1. PdGa₅ in #140: r²SCAN bulk modulus 87 GPa
2. hexagonal GdInO₃: HSE calculated least direct gap 3.67 eV
3. VSe in P63/mmc: r²SCAN Curie Weiss temperature -544 K [experimental value: Curie-Weiss temperature -2570 K (α)]
4. Na₃Sr₃SbAs₂ in #189, Sb-121 Mossbauer data: r2SCAN+rVV10 isomer shift against InSb (Sb) 1.48 mm/s, quadrupole coupling (Sb) 5.34 mm/s, field gradient Vzz (Sb) -12.2 ×10²¹ V/m², field gradient's asymmetry (Sb) 0.00
5. TaV3Ru4 in R-3m: r²SCAN interband ε2 (0.5 eV) 84, interband ε2 (0.75 eV) 71, interband ε2 (1 eV) 48, interband ε2 (1.25 eV) 35, interband ε2 (1.5 eV) 32, interband ε2 (2 eV) 33
6. ZrVCo₄ in #216: r²SCAN volume 13.0 Å³ per atom
7. La₂AgAu₃ in #44: r²SCAN unscreened plasma energy of free electrons 3.63 eV, least unscreened plasma energy over polarisations 3.33 eV, lowest plasmon 10.34 eV, plasmonic quality −ε1/ε2 at 633 nm 0.28, sunlight absorbed by an opaque piece 41 %, daylight through a 10 nm film 36 %
8. La2MnIr4As3 in P-4m2: r²SCAN (remark: metallic, and in good metals electrons carry most of the heat) bulk over shear modulus 2.35, longitudinal sound speed 4.61 km/s, transverse sound speed 2.40 km/s, mean sound speed 2.69 km/s, Debye temperature 303 K, minimum lattice thermal conductivity 0.75 W/(m K)